Task: estimate the r2SCAN+rVV10 result for a free-standing (10-10) film of 6 cation layers cut from wurtzite (P63mc) AlN (2×1 cell, with 2 NH3 taken up on each face per 31 Å² cell) (remark: not checked against measurements).
Answer: mean surface M–(μ_4-N) bond distance 1.89 angstrom, average net atomic charge (Bader) of surface nitrogen with 4 cation neighbors -2.41 e, average metal–NH bond length of surface μ_3-NH 1.88 angstrom, Bader group charge averaged over surface NH species with 3-fold cation coordination -1.64 e, average metal–NH₂ bond length of surface μ_1-NH₂ 1.83 angstrom and ⟨q_Bader⟩ of μ_1-NH₂ at the surface -0.80 e

Task: estimate the r2SCAN+rVV10 result for a polar o-phase (Pca21) ZrO₂ (001) film with 6 layers of metal ions and vacuum on both sides (polar axis c, with 1 × (O replaced by N on the positive face and O replaced by F on the negative face) per 27 Å² cell) (remark: not checked against measurements).
Answer: mean bond length of N bound to 4 cations (inside the film) 2.12 Å and mean Bader charge of N bound to 4 cations (inside the film) -1.66 e

Q: What does r2SCAN+rVV10 give for an unsupported 8-cation-layer Hf₀.₅Zr₀.₅O₂ (112) slab cleaved from the tetragonal P42/nmc phase (indexed on a 3.6 × 3.6 × 5.2 Å cell, Hf and Zr in alternate planes, with 3 × (O replaced by NH) on each face per 37 Å² cell) (remark: not checked against measurements)?
A: The mean bond length of N bound to 4 cations (inside the film) is 2.16 Å and the mean Bader charge of N bound to 4 cations (inside the film) is -1.68 e.

Q: What does r2SCAN+rVV10 give for a free-standing (111) film of 5 cation layers cut from polar orthorhombic (Pca21) HfO2 (polar axis c, with 1 × (3 O replaced by 2 N) on each face per 45 Å² cell) (remark: not checked against measurements)?
A: The average bond length d_avg of N coordinated to 4 metal atoms at the surface with negative polarization charge is 2.11 angstrom, the avg. N Bader charge (bound to 4 cations, negative polar face) is -1.69 e, the average bond length d_avg of O coordinated to 2 metal atoms at the surface with negative polarization charge is 2.02 angstrom, the avg. O Bader charge (bound to 2 cations, negative polar face) is -1.31 e, the average bond length d_avg of O coordinated to 3 metal atoms at the surface with negative polarization charge is 2.14 angstrom and the avg. O Bader charge (bound to 3 cations, negative polar face) is -1.33 e.

Q: What does r2SCAN+rVV10 give for a substrate-free film of 7 cation layers cut parallel to (0001) from a wurtzite-type GaN crystal (P63mc) (bare) (remark: not checked against measurements)?
A: The ⟨dM–N⟩ for μ_4-N at the positive polar surface is 1.96 angstrom and the ⟨q_Bader⟩ of N_4c at the positive polar surface is -1.59 e.